Formula, Space group, Method, Result
tetragonal Rb2CaEuBi2, "P-4m2, #115", r2SCAN+rVV10, Ca NQCC (absolute value) 1.37 MHz; Ca NQR frequency ν_NQR (highest line) 0.293 MHz; V_zz at the Eu nucleus 4.95 ×10²¹ V/m²; Eu quadrupolar asymmetry parameter η_Q 0.00; Eu NQCC (absolute value) 108 MHz; Eu NQR frequency ν_NQR (highest line) 32.4 MHz
rhombohedral CeCo12B6, "R-3m, #166", DFT-r2SCAN, shortest Co–B bond length 2.02 Å; shortest Ce–B bond length 3.03 Å
cubic La12MgCo6, "Im-3, #204", DFT-r2SCAN, total magnetic moment per atom 0.04 μB per atom
orthorhombic VPdB, "Cmcm, #63", DFT-r2SCAN, CIE L* 83; a* 0.00; b* 4; C* 4